{"compound": "Si2CGe", "space_group": "Pmm2", "system": "neutral Si vacancy (site 5 of 6), 48-atom cell", "method": "PBEsol", "density of electronic states g(E) within roughly 0.4 eV on either side of the Fermi level [states/eV per atom]": 0.160}
{"compound": "Ta4AuC2P", "space_group": "P-6m2", "system": "neutral V_Au center, cell size N_atoms = 32", "method": "r2SCAN", "density of electronic states g(E) within roughly 0.4 eV on either side of the Fermi level [states/eV per atom]": 0.379}
{"compound": "Mg4NiCu2", "space_group": "R-3m", "method": "AM05", "density of electronic states g(E) within roughly 0.4 eV on either side of the Fermi level [states/eV per atom]": 0.392}
{"compound": "ScGaAl", "space_group": "P-6m2", "system": "Hf_Sc center, 1 in every 12 substituted", "method": "LDA", "density of electronic states g(E) within roughly 0.4 eV on either side of the Fermi level [states/eV per atom]": 0.371}